Task: estimate the HSE06 result for the (B_N + B_N) complex in hexagonal BN (at the measured lattice, charge +1, spin 1/2, about Cs symmetry, nucleus: B with 4 B at 1.56 to 1.81 Å, part of the defect and with the most spin, mean of 2 alike) (remark: in a test radical the isotropic part was over 25% off the all-electron value).
Answer: principal ¹¹B hyperfine coupling constant of smallest magnitude 0.87 MHz, ¹¹B principal hyperfine component A2 (intermediate in magnitude) -1.46 MHz, ¹¹B principal hyperfine component Azz (largest in magnitude) 43.4 MHz and core-polarization contribution to the ¹¹B isotropic hyperfine coupling constant -18.8 MHz